Calculated properties

We ran band alignment (HSE06, as a correction to r2SCAN+rVV10) on a (100) slab of sulvanite-type copper vanadium telluride (against: TiO2) and found that its HSE06 conduction band offset at the most stable surface relative to rutile TiO2 is 1.42 eV, its hole barrier height from rutile TiO2 (HSE06) is -3.71 eV and its HSE06 minimum band offset relative to rutile TiO2 is -3.71 eV.